DFT results

H5B7O8 (C2) by DFT-PBE → net spin moment 0.00 μB/atom
Ir3In2S2 (R-3m) by DFT-r2SCAN → net spin moment 0.00 μB/atom
CsBiO2 (C2/c) by r2SCANh → net spin moment 0.00 μB/atom
YPd2Pt (Cmcm) by DFT-r2SCAN → net spin moment 0.00 μB/atom
lead(II) fluoride (P4/nmm) by vdW-DF-cx → net spin moment 0.00 μB/atom
Ru2MnGe (Cmcm) by DFT-r2SCAN → net spin moment 0.00 μB/atom
NaOsO3 (Im-3) by DFT-r2SCAN → net spin moment 0.00 μB/atom
LiSrNbO4 (I-4) by DFT-PBE → net spin moment 0.00 μB/atom